formula  symmetry  functional  remark  static dielectric constant
Ba$_{2}$Cu$_{2}$Cd$_{2}$S$_{5}$  No. 12  PBEsol  doubtful  16.5
Li$_{5}$PO  No. 123  PBEsol  doubtful  24.0